{"compound": "atomic oxygen adsorbed on the clean (0001) facet of Ru", "system": "coverage of 0.99 × 10¹⁴ cm⁻²", "method": "RPBE", "remark": "the same calculation in r2SCAN+rVV10 missed its lab check", "adsorption energy, negative when adsorption is favourable [eV]": -5.50, "E(adsorbate/surface) − E(surface) − ½E(O₂) [eV]": -2.60}
{"compound": "hexagonal 2H-WSe₂ (P63/mmc) with Se sites 1.56% occupied by As (5.0×10²⁰ dopants/cm³)", "system": "bulk layered compound, periodic impurities in the neutral charge state, lattice vectors from r2SCAN+rVV10 before doping, SOC off", "method": "LAK on r2SCAN+rVV10 geometries", "remark": "the same calculation in HSE06 missed its lab check", "Drude optical mass parallel to c for the rigid valence bands of the undoped host with the same number of holes [m0]": 1.08, "hole optical effective mass perpendicular to c from the rigid bands of the pristine host at equal carrier density [m0]": 0.754}